{"formula": "NH2/NH-terminated β-Si3N4(0001) (6.0 NH2/nm², 6.0 NH/nm²)", "case": "etch step (*N)2(*NH)SiBr + HF(g) + H2O(g) → (*N)2SiBrF···*NH2 + H2O(g) (HF adding across the Si-N back bond (to *NH), with H2O as the proton's relay), periodic slab with a lateral area of 1.50 nm²", "xc": "HSE06-D3(BJ)//r2SCAN+rVV10 with a ωB97M-V cluster correction", "remark": "not checked against measurements; a proton is already shared or passed in the adsorbed state", "simultaneous adsorption energy of both reactant molecules (below zero when bound) [eV]": -1.25}
{"formula": "Si0.5Ge0.5(100), with OH on each dimer's Si and H on its Ge, on alternate sides of the row", "case": "etch step (*Ge)(*GeH)(*Si)Si(OH) + HF(g) + HF(g) → (*Ge)(*Si)SiF(OH) + *GeH2 + HF(g) (HF breaking the Si-Ge dimer bond, with a second HF as the proton's relay), at the Si that starts bonded to O at 1.66, Si at 2.36, Ge at 2.40 and Ge at 2.46 Å, whose 2.46 Å bond breaks, 1.22 nm² cell", "xc": "rev-vdW-DF2//r2SCAN+rVV10", "remark": "not checked against measurements; one random arrangement of the alloy", "simultaneous adsorption energy of both reactant molecules (below zero when bound) [eV]": -1.38}
{"formula": "H/Ge(100)-(2×1) with H-Ge-Ge-H dimers", "case": "etch step (*Ge)2Ge(OH)2 + H2O(g) + NH3(g) → (*Ge)Ge(OH)3 + *GeH + NH3(g) (H2O breaking the Ge-Ge back bond, with NH3 as the proton's relay; once the site has reacted with 1 H2O), periodic slab with a lateral area of 1.28 nm²", "xc": "HSE06-D3(BJ)//r2SCAN+rVV10 with a ωB97M-V cluster correction", "remark": "not checked against measurements", "simultaneous adsorption energy of both reactant molecules (below zero when bound) [eV]": -0.95, "relative energy of the separated products (separated reactants = 0) [eV]": 0.22, "reaction energy from separated reactants to adsorbed products [eV]": -0.26, "desorption energy E_des of the volatile product [eV]": 0.48}
{"formula": "hydroxylated (0001) surface of α-quartz SiO2 with 9.7 geminal Si-OH groups per nm²", "case": "etch step (*O)2SiF2 + HCl(g) + NH3(g) → (*O)SiClF2 + *OH + NH3(g) (HCl breaking the Si-O back bond, with NH3 as the proton's relay), periodic slab with a lateral area of 1.44 nm²", "xc": "RPBE//r2SCAN+rVV10", "remark": "not checked against measurements; a proton is already shared or passed in the adsorbed state", "simultaneous adsorption energy of both reactant molecules (below zero when bound) [eV]": -0.69}
{"formula": "(NH2 + H)/GaN(10-10) (1 NH2 per top Ga site, 1 H per top N site)", "case": "etch step *Ga + *NH2 + HF(g) + NH3(g) → *Ga-F + NH3(g) + NH3(g) (HF turning NH2 into NH3, with NH3 as the proton's relay), periodic slab with a lateral area of 0.99 nm²", "xc": "HSE06-D3(BJ)//r2SCAN+rVV10", "remark": "not checked against measurements", "simultaneous adsorption energy of both reactant molecules (below zero when bound) [eV]": -1.12, "relative energy of the separated products (separated reactants = 0) [eV]": -0.84, "reaction energy from separated reactants to adsorbed products [eV]": -0.99, "desorption energy E_des of both gas-phase products [eV]": 0.16}